Calculated properties

We ran DFT (PBEsol) on the AcAt₃(0001) surface (P6₃/m) (12.3 Å film) and found that its electron affinity χ is 3.17 eV. When the (1 1 0) surface plane of Ti-Ta-Ru-Al compound TiTa₂Ru₄Al (P4/mmm) (4.4 Å film) is calculated with HSEsol, the electron work function is 4.67 eV.